Calculated properties

Crystal	Symmetry	expt.	Functional	Remark	Formation energy [eV per atom]
CdZnSiO₄	I2₁2₁2₁, No. 24	-	DFT-r2SCAN	doubtful: it includes the strain energy of another functional's geometry	-2.15
monoclinic KO3Cl	P21/m	formation enthalpy -391 kJ/mol, or -0.81 eV/atom (298 K)	DFT-PBEsol	-	-0.85
B₄PN₃	P4̄3m, No. 215	-	MACE-MPA-0+D3(BJ) (machine-learned potential)	-	-0.60
V₁₀B₄PbSi	I422, No. 97	-	PET-OMAD-S (machine-learned potential)	-	-0.48